Computed values

DFT (PBEsol) predicts that orthorhombic HfZrGe2 (#47) has a theoretical energy band gap of 0.00 eV.
WC predicts that cubic WFe (#221) (superlattice with 1/1 periodicity) has a DOS near EF (about ±0.4 eV) of 0.970 states/eV per atom, an electron spin polarization in an energy window around EF of 42.40 % and a largest on-site spin moment of 1.664 μ_B.
DFT (LDA) predicts that Al2Ga2P3N (Amm2) (1 + 1 superlattice) has an average volume per atom of 17.3 Å³ per atom.
SCAN gives cubic AuIrNb6 (#200) (superlattice with 1/1 periodicity) a DOS near EF (about ±0.4 eV) of 0.841 states/eV per atom.